Task: estimate the r2SCAN result for BaZn₂ThO₅ (barium zinc thorium oxide) [P4/mmm, tetragonal].
Answer: density 7.80 g/cm³, energy above competing phases 43 meV/atom and cohesive energy 5.52 eV/atom

Task: estimate the r2SCAN result for NpB₂C [R-3m, rhombohedral].
Answer: density 9.88 g/cm³, energy above competing phases -18 meV/atom, cohesive energy 6.60 eV/atom and states at Fermi level 0.33 per eV per atom

Q: What does r2SCAN give for Na₂ZnO₂ (sodium zinc oxide) [P2₁/c, monoclinic]?
A: The density is 3.68 g/cm³, the energy above competing phases is -4 meV/atom and the cohesive energy is 3.40 eV/atom.

Experiment gives NaNH2 (Fddd) a density of 1.39 g/cm³ (298 K).
Q: What does r²SCAN+D3 give for NaNH₂ [Pmmn, orthorhombic]?
A: The density is 1.79 g/cm³ and the energy above competing phases is -80 meV/atom.

Task: estimate the r²SCAN+rVV10 result for Cs2KAlCl6 [Fm-3m].
Answer: density 3.09 g/cm³, energy above competing phases -3 meV/atom and cohesive energy 3.62 eV/atom

Task: estimate the PBEsol result for intermetallic Pd₃ZnIn₂ [P-3m1, trigonal].
Answer: density 10.59 g/cm³ and states at Fermi level 0.35 per eV per atom

Task: estimate the r2SCAN result for Hg₃ZrSiTe [P4/nmm, tetragonal].
Answer: density 9.41 g/cm³, energy above competing phases 3 meV/atom, cohesive energy 2.78 eV/atom and states at Fermi level 0.19 per eV per atom

Task: estimate the r2SCAN result for TiSb [P6/mmm].
Answer: density 6.45 g/cm³, energy above competing phases 46 meV/atom, cohesive energy 4.14 eV/atom and states at Fermi level 0.60 per eV per atom

Task: estimate the r2SCAN result for Li12Zn3Al3Sn2 [R3m] (no spin).
Answer: density 3.13 g/cm³, cohesive energy 2.33 eV/atom and states at Fermi level 0.232 per eV per atom

Q: What does r²SCAN+rVV10 give for HgIn₂S₂ (mercury indium sulfide) [P-6m2, hexagonal]?
A: The density is 5.84 g/cm³ and the cohesive energy is 2.94 eV/atom.

Task: estimate the r²SCAN+rVV10 result for TiNF [P4/nmm].
Answer: density 3.93 g/cm³, energy above competing phases 36 meV/atom and cohesive energy 6.07 eV/atom

Q: What does r²SCAN+rVV10 give for CsHgCl₃ (cesium mercury chloride) [I4/mmm, tetragonal]?
A: The density is 4.86 g/cm³, the energy above competing phases is -8 meV/atom and the cohesive energy is 2.59 eV/atom.

Q: What does r2SCAN give for Ni2PdZn2 [I4/mmm]?
A: The density is 9.60 g/cm³, the energy above competing phases is 56 meV/atom, the cohesive energy is 3.55 eV/atom and the states at Fermi level is 0.49 per eV per atom.

Q: What does BEEF-vdW give for BaPdH₃ (barium palladium hydride) [Pm-3m, cubic]?
A: The density is 6.29 g/cm³ and the states at Fermi level is 0.16 per eV per atom.

Q: What does r2SCAN give for NaAg₃Se₂ (sodium silver selenide) [P-3m1, trigonal]?
A: The density is 5.07 g/cm³ and the cohesive energy is 2.81 eV/atom.

Task: estimate the r²SCAN+rVV10 result for CaAg₂Te₂ (calcium silver telluride) [P-3m1, trigonal].
Answer: density 6.28 g/cm³, energy above competing phases 23 meV/atom and cohesive energy 3.51 eV/atom

Task: estimate the r2SCAN result for Cr2SnS4 [P2/m].
Answer: density 4.10 g/cm³, energy above competing phases 57 meV/atom, cohesive energy 3.98 eV/atom and states at Fermi level 0.05 per eV per atom

Q: What does r2SCAN give for intermetallic Ca₃Ag₄Pb₂ [P-6m2, hexagonal]?
A: The density is 7.16 g/cm³, the cohesive energy is 2.98 eV/atom and the states at Fermi level is 0.253 per eV per atom.

Q: What does r2SCAN give for La2Be2GeO7 [P-421m]?
A: The density is 5.45 g/cm³, the energy above competing phases is -21 meV/atom and the cohesive energy is 6.37 eV/atom.

Task: estimate the r2SCAN result for MoRu2B2 [Cmmm].
Answer: density 9.76 g/cm³, energy above competing phases 217 meV/atom, cohesive energy 6.26 eV/atom and states at Fermi level 0.45 per eV per atom

Q: What does PBEsol give for intermetallic Li₂PdCu₂ [R-3m, rhombohedral]?
A: The density is 6.47 g/cm³ and the states at Fermi level is 0.33 per eV per atom.

Task: estimate the r2SCAN result for CsZn₂Sb₂ (cesium zinc antimonide) [I4/mmm, tetragonal].
Answer: density 5.52 g/cm³, energy above competing phases -13 meV/atom, cohesive energy 2.10 eV/atom and states at Fermi level 0.22 per eV per atom

Q: What does r2SCAN give for Rb₂In₅As (rubidium indium arsenide) [P4/nmm, tetragonal]?
A: The density is 5.39 g/cm³, the energy above competing phases is 46 meV/atom, the cohesive energy is 2.36 eV/atom and the states at Fermi level is 0.35 per eV per atom.

In the lab, CaN6 (Fddd) shows a density of 2.2 g/cm³.
Q: What does r2SCAN give for CaN₆ [C2/m, monoclinic]?
A: The density is 1.93 g/cm³, the energy above competing phases is 130 meV/atom and the cohesive energy is 4.55 eV/atom.